Calculated properties

intermetallic ScPdCuGa (F4̄3m) was studied in DFT-r2SCAN, where its mean Bader charge on scandium atoms equals 1.58 e, its mean Bader charge on palladium atoms equals -1.10 e, its mean Bader charge on copper atoms equals -0.45 e and its mean Bader charge on gallium atoms equals -0.03 e.
Li₂PdSb (lithium palladium antimonide) (F4̄3m) was studied in DFT-r2SCAN, where its mean Bader charge on lithium atoms equals 0.86 e, its mean Bader charge on palladium atoms equals -0.98 e and its mean Bader charge on antimony atoms equals -0.74 e.
Within r2SCAN+U, Ag₃Ni₂PtO₆ (silver nickel platinum oxide) (C2/m) is found to have a mean Bader charge on silver atoms of 0.55 e, a mean Bader charge on nickel atoms of 1.37 e, a mean Bader charge on platinum atoms of 1.65 e and a mean Bader charge on oxygen atoms of -1.01 e.
Within DFT-r2SCAN, Ca₂ScNi₇P₃ (calcium scandium nickel phosphide) (I4̄m2) is found to have a mean Bader charge on calcium atoms of 1.38 e, a mean Bader charge on scandium atoms of 1.53 e, a mean Bader charge on nickel atoms of -0.26 e and a mean Bader charge on phosphorus atoms of -0.81 e.
Within r2SCAN+U, CaVSb₂O₈ (Cmmm) is found to have a mean Bader charge on calcium atoms of 1.60 e, a mean Bader charge on vanadium atoms of 2.27 e, a mean Bader charge on antimony atoms of 3.06 e and a mean Bader charge on oxygen atoms of -1.25 e.
Within r2SCAN+U, Li₆CoCl₈ (lithium cobalt chloride) (Fm3̄m) is found to have a mean Bader charge on lithium atoms of 0.91 e, a mean Bader charge on cobalt atoms of 1.27 e and a mean Bader charge on chlorine atoms of -0.84 e.
Within DFT-r2SCAN, Cu3PuSe3 (R-3) is found to have a mean Bader charge on copper atoms of 0.38 e, a mean Bader charge on plutonium atoms of 1.61 e and a mean Bader charge on selenium atoms of -0.92 e.
intermetallic La₂PdPt₃Al₄ (P4̄m2) was studied in DFT-r2SCAN, where its mean Bader charge on lanthanum atoms equals 1.61 e, its mean Bader charge on palladium atoms equals -1.45 e, its mean Bader charge on platinum atoms equals -2.91 e and its mean Bader charge on aluminum atoms equals 1.74 e.